Simulation summary

Calculations on C26H39Cl2N2O4Y (C2) with r²SCAN+rVV10 yield an elastic stiffness constant C44 of 3.6 GPa, an elastic stiffness constant C55 of 6.4 GPa, an elastic stiffness constant C66 of 4.8 GPa, an elastic stiffness constant C15 of -1.9 GPa, an elastic stiffness constant C25 of 1.6 GPa and an elastic stiffness constant C35 of -1.4 GPa. Calculations on the W-Mo-Fe compound W6Mo5Fe (P-1) with DFT-r2SCAN yield a formation enthalpy of 0.06 eV/atom.